Calculations on the α-Al(111)/rocksaline MgMoN2(0001) interface with r2SCAN+rVV10 yield a minimum atom–atom distance between film and substrate of 2.96 Å and an interface dipole of 0.804 eV.

Calculations on the rhombohedral PdCoO2(0001)/rhombohedral ScCl3(0001) interface, coincidence cell 2 with r2SCAN+rVV10 yield a minimum atom–atom distance between film and substrate of 2.30 Å and an interface dipole of -0.0774 eV.

Calculations on P63/mmc Mg(10-10) on P21/c La2Si2O7(001), fit 3 with r2SCAN+rVV10 yield a minimum atom–atom distance between film and substrate of 2.01 Å and an interface dipole of 1.05 eV.

With r2SCAN+rVV10, we obtain for the cubic Ge(111)/cubic SrF2(111) interface a minimum atom–atom distance between film and substrate of 3.38 Å.

Calculations on the TaN(11-20) [P-6m2]/cubic BN(110) interface with r2SCAN+rVV10 yield a minimum atom–atom distance between film and substrate of 1.53 Å and an interface dipole of -1.33 eV.

With r2SCAN+rVV10, we obtain for the hexagonal La(0001)/monoclinic HfO2(10-1) interface a minimum atom–atom distance between film and substrate of 2.32 Å and an interface dipole of 0.314 eV.

Calculations on the cubic Laves phase HfMo2(111)/tetragonal BaAu2O4(110) interface with r2SCAN+rVV10 yield a minimum atom–atom distance between film and substrate of 1.97 Å and an interface dipole of -0.209 eV.

Calculations on the hexagonal MnAs(10-11)/rhombohedral NaLuS2(0001) interface with r2SCAN+rVV10 yield a minimum atom–atom distance between film and substrate of 2.45 Å and an interface dipole of 2.52 eV.

Calculations on the α-Ti3AlC2(0001)/tetragonal InGaSb2(100) [zincblende (110)] interface with r2SCAN+rVV10 yield a minimum atom–atom distance between film and substrate of 2.68 Å and an interface dipole of 0.538 eV.

Calculations on Pnma PtSi(011) on P63/mmc YCuO2(10-10) with r2SCAN+rVV10 yield a minimum atom–atom distance between film and substrate of 1.62 Å and an interface dipole of 1.70 eV.

Calculations on P63/mmc AlTi4N3(0001) on Pnma BiCuS2(001) with r2SCAN+rVV10 yield a minimum atom–atom distance between film and substrate of 2.32 Å and an interface dipole of -0.0167 eV.

With r2SCAN+rVV10, we obtain for P213 CoSi(100) on I-42m Ag2BaGeS4(001) a minimum atom–atom distance between film and substrate of 2.22 Å and an interface dipole of 0.344 eV.

Calculations on P63/mmc Ta2GaC(0001) on P21/c La2Si2O7(011) with r2SCAN+rVV10 yield a minimum atom–atom distance between film and substrate of 2.15 Å and an interface dipole of 3.14 eV.

Calculations on the L12 Ni3Si(111)/rhombohedral RbDyS2(0001) interface with r2SCAN+rVV10 yield a minimum atom–atom distance between film and substrate of 3.32 Å and an interface dipole of 3.44 eV.

With r2SCAN+rVV10, we obtain for the α-Ta(110)/tetragonal Sr4P2O(001) interface, coincidence cell 3 a minimum atom–atom distance between film and substrate of 2.71 Å and an interface dipole of 3.27 eV.

Calculations on the cubic HfN(100)/tetragonal BaS3(001) interface with r2SCAN+rVV10 yield a minimum atom–atom distance between film and substrate of 2.50 Å and an interface dipole of -2.08 eV.